First-principles data

[r²SCAN] ZrPd6Au2 [C2/m], (100) surface, 12.6 Å film: density of states within about 0.2 eV of the Fermi level = 0.499 states/eV per atom
[rVV10] ordered PtSe1.5Te0.5 [Pm, monoclinic], 2D form, 3-layer slab: density of states within about 0.2 eV of the Fermi level = 0.274 states/eV per atom
[rev-vdW-DF2] Y6SiTe3S2 [C2/m], (100) surface, 10.0 Å film: density of states within about 0.2 eV of the Fermi level = 0.698 states/eV per atom
[PBEsol] IrCoCuAl [F-43m], (110) surface, 6.2 Å film: density of states within about 0.2 eV of the Fermi level = 1.132 states/eV per atom, spin polarisation near the Fermi level = -60.48 %, largest spin moment on one atom = 1.350 μB
[PBEsol] La2Pt3PdSn2 [P3m1], (11-20) surface, 11.5 Å film: density of states within about 0.2 eV of the Fermi level = 0.657 states/eV per atom
[MVS] Hf2N [Pnnm]: density of states within about 0.2 eV of the Fermi level = 0.357 states/eV per atom
[r2SCAN+SOC] CaZn2GaSi [I-4m2, tetragonal]: density of states within about 0.2 eV of the Fermi level = 0.204 states/eV per atom
[r²SCAN] VMo3Ga2C2 [P3m1, trigonal], (11-20)-oriented surface, slab thickness = 4.5 Å (remark: doubtful: the average over energy may be far from the value at the Fermi level itself, and can even change the other way): density of states within about 0.2 eV of the Fermi level = 0.701 states/eV per atom
[HSE06+D3(BJ)] HfZrTaS6 [Cm, monoclinic]: density of states within about 0.2 eV of the Fermi level = 0.212 states/eV per atom
[HSE06] MnP-type IrSi [Pnma], (010) surface, 9.7 Å film: density of states within about 0.2 eV of the Fermi level = 0.320 states/eV per atom
[r2SCAN+SOC] Mg2LaY2 [Cmcm], (001) surface, 11.0 Å film: density of states within about 0.2 eV of the Fermi level = 1.258 states/eV per atom
[HSE06] Mg6Pt2Ag [P-3m1, trigonal], (10-11)-oriented surface, slab thickness = 10.8 Å: density of states within about 0.2 eV of the Fermi level = 0.363 states/eV per atom
[PBEsol] Ir7Rh3 [C2/m, monoclinic], (010)-oriented surface, slab thickness = 3.8 Å: density of states within about 0.2 eV of the Fermi level = 1.995 states/eV per atom
[r²SCAN] Zr6Fe7 [R-3m, rhombohedral], (10-11)-oriented surface, slab thickness = 8.5 Å: density of states within about 0.2 eV of the Fermi level = 0.958 states/eV per atom, spin polarisation near the Fermi level = -14.18 %, largest spin moment on one atom = 2.659 μB
[PBEsol] Sc3PtGa5 [P-62m]: density of states within about 0.2 eV of the Fermi level = 0.252 states/eV per atom, shear modulus (Hill average) = 72.27 GPa, Young's modulus (Hill average) = 178.2 GPa, elastic constant C11 = 192.4 GPa, elastic constant C12 = 60.30 GPa, elastic constant C13 = 76.08 GPa
[HSE12] RhGa4 [P-42_1c, tetragonal], (001)-oriented surface, slab thickness = 6.5 Å: density of states within about 0.2 eV of the Fermi level = 0.389 states/eV per atom
[r²SCAN] Cs2KNiF6 [Fm-3m, cubic] (remark: doubtful: the run may have ended in a false, metastable or unconverged electronic or spin state): density of states within about 0.2 eV of the Fermi level = 0.917 states/eV per atom, spin polarisation near the Fermi level = -77.75 %, largest spin moment on one atom = 2.183 μB
[HSE06] Sc5Pt4Zn [P4/mmm, tetragonal], (101)-oriented surface, slab thickness = 13.0 Å: density of states within about 0.2 eV of the Fermi level = 0.438 states/eV per atom
[BEEF-vdW] Li2AuSn2 [I4_1/amd, tetragonal], (001)-oriented surface, slab thickness = 4.9 Å (remark: doubtful): density of states within about 0.2 eV of the Fermi level = 0.676 states/eV per atom
[HSE06] SrCa3Zn [Cm, monoclinic], (010)-oriented surface, slab thickness = 4.1 Å (remark: doubtful): density of states within about 0.2 eV of the Fermi level = 0.797 states/eV per atom
[r²SCAN] RuCuAl4 [P4/nbm], (100) surface, 11.9 Å film (remark: doubtful): density of states within about 0.2 eV of the Fermi level = 0.375 states/eV per atom
[r²SCAN] ordered W1.5Mo1.5Al [R32, rhombohedral], (10-10)-oriented surface, slab thickness = 8.1 Å: density of states within about 0.2 eV of the Fermi level = 0.779 states/eV per atom
[PBEsol] Ti2VSi3 [Amm2, orthorhombic], (010)-oriented surface, slab thickness = 7.5 Å: density of states within about 0.2 eV of the Fermi level = 0.711 states/eV per atom
[r²SCAN] BaSr2Ca3 [P4/mmm, tetragonal], (110)-oriented surface, slab thickness = 6.5 Å: density of states within about 0.2 eV of the Fermi level = 1.472 states/eV per atom
[r2SCAN+SOC] ordered Ba0.5Sr0.5PdP [P-3m1, trigonal], (11-20)-oriented surface, slab thickness = 4.1 Å: density of states within about 0.2 eV of the Fermi level = 0.377 states/eV per atom
[PBEsol] V6Mo2Mn [C2/m], (001) surface, 12.6 Å film: density of states within about 0.2 eV of the Fermi level = 1.065 states/eV per atom
[LDA] Ca3Pd2Ga3Ge [P-62m, hexagonal], (10-10)-oriented surface, slab thickness = 18.8 Å: density of states within about 0.2 eV of the Fermi level = 0.370 states/eV per atom
[r²SCAN] BaGa [P6_3/mmc, hexagonal]: density of states within about 0.2 eV of the Fermi level = 1.006 states/eV per atom
[r²SCAN] tetra-auricupride (AuCu), (101)-oriented surface, slab thickness = 11.1 Å: density of states within about 0.2 eV of the Fermi level = 0.312 states/eV per atom
[r2SCAN+SOC] Pt4Cu3 [I4/mmm], (100) surface, 4.1 Å film: density of states within about 0.2 eV of the Fermi level = 1.058 states/eV per atom
[LDA] TaPdTe5 [Cmcm, orthorhombic], 2D form, 1 ML: density of states within about 0.2 eV of the Fermi level = 0.353 states/eV per atom
[PBEsol] ZrTiSn [P-62m, hexagonal], (10-10)-oriented surface, slab thickness = 19.3 Å: density of states within about 0.2 eV of the Fermi level = 0.931 states/eV per atom